Calculated properties

GGA-PBEsol predicts that L12 HfIr3 (remark: not checked against measurements) has a squared Drude plasma energy of 36.7 eV².